Computed values

Formula  Space group  Method  Result
monoclinic Rb₂UO₂S₂  C2/m  r2SCAN+rVV10  electron effective mass along b 3.2 m₀
rhombohedral K₂MnGeF₆  R3̄  r2SCAN+U  me* in the ab plane 1.0 m₀; electron effective mass along c 3.7 m₀